Computed values

tetragonal Rh1 V7 [I4/mmm, No. 139] was studied in MACE-MPA-0 (machine-learned potential) (remark: without LO-TO splitting), where its highest zone-center phonon equals 265 cm⁻¹. NiPbH6 [R-3m] was studied in GGA-PBEsol (remark: without LO-TO splitting), where its highest zone-center phonon equals 1938 cm⁻¹. Within SevenNet-0+D3(BJ) (machine-learned potential), monoclinic C4H6N6S3 [C2/c, No. 15] (remark: without LO-TO splitting) is found to have a highest zone-center phonon of 3322 cm⁻¹. Within r2SCAN meta-GGA, a sheet of WMoS3Se (-1% uniaxial strain in its plane, at right angles to a shortest lattice vector) (remark: without LO-TO splitting) is found to have a highest zone-center phonon of 445 cm⁻¹. tetragonal Hf6 Ta1 [I4/mmm, No. 139] was studied in PET-MAD-S 1.6 (machine-learned potential) (remark: without LO-TO splitting), where its highest zone-center phonon equals 153 cm⁻¹. V4AlSn [I422] was studied in MACE-MPA-0 (machine-learned potential) (remark: without LO-TO splitting), where its highest zone-center phonon equals 360 cm⁻¹. rhombohedral C1 O1 Te1 [R3m, No. 160] (uniaxial strain ∥ [11-20]: +2%) was studied in optB88-vdW (remark: doubtful: the differences between the cells may be largely numerical noise or rounding; without LO-TO splitting), where its highest zone-center phonon equals 1863 cm⁻¹. Within GGA-PBEsol, tetragonal Re1 Ti8 [I4/mmm, No. 139] (remark: without LO-TO splitting) is found to have a highest zone-center phonon of 269 cm⁻¹. Within PET-OMat-S (machine-learned potential), Mn3CoPtNi5 [Pm] (remark: without LO-TO splitting) is found to have a highest zone-center phonon of 289 cm⁻¹. Within r²SCAN+rVV10, trigonal Hf1 Re1 S2 Se2 [P-3m1, No. 164] (remark: doubtful; without LO-TO splitting) is found to have a highest zone-center phonon of 335 cm⁻¹. cubic Na3 Sb1 Te4 [I-43m, No. 217] was studied in GGA-PBEsol (remark: without LO-TO splitting), where its highest zone-center phonon equals 186 cm⁻¹. trigonal Ge1 Si5 [P-3m1, No. 164] (uniaxial strain ∥ [0001]: +2%) was studied in Tersoff (force field) (remark: without LO-TO splitting), where its highest zone-center phonon equals 522 cm⁻¹. Within PET-OMAD-S (machine-learned potential), orthorhombic Al1 Ga6 N3 Sb4 [Imm2, No. 44] (remark: without LO-TO splitting) is found to have a highest zone-center phonon of 458 cm⁻¹. trigonal Co3 Mn2 Si1 [P-3m1, No. 164] was studied in MACE-MPA-0 (machine-learned potential) (remark: without LO-TO splitting), where its highest zone-center phonon equals 318 cm⁻¹. cubic K3 Mo1 Te4 [I-43m, No. 217] was studied in MACE-MPA-0 (machine-learned potential) (remark: without LO-TO splitting), where its highest zone-center phonon equals 233 cm⁻¹. Ru2CuAl [P4/mmm] was studied in GGA-PBEsol (remark: without LO-TO splitting), where its highest zone-center phonon equals 353 cm⁻¹.